At the RPBE on rescaled r²SCAN geometries level, (0001) cleavage through a layer of substitutional Ta on Ru sites in hexagonal Ru [P6_3/mmc] (15.79 Ta per nm² or 1 per primitive cell of the plane, neutral cell, cut between atomic planes 2.13 Å apart) (remark: the same calculation in r2SCAN missed its lab check; may be of another magnetic state) shows a change in relaxed work of separation per Ta atom (bulk-to-surface segregation energy, negative if embrittling) of 0.08 eV and a relative change in relaxed W_sep vs. the pure crystal of 4.1 %.